DFT results

1. marcasite-type RuN₂, at 9 GPa: PET-OMAD-S (machine-learned potential) cell volume per atom 9 Å³/atom
2. Lu₂Si₂O₇ in P2₁/c: r2SCAN meta-GGA calculated density 6.304 g cm⁻³, mean NN distance 1.731 Å, cell length a 4.703 Å, b-axis lattice constant 10.63 Å, unit cell dimension c 5.492 Å, lattice parameter β (conventional cell) 96.25 degrees [measured: Lu2Si2O7 (thortveitite type, monoclinic, C2/m): density = 6.23 g/cm³]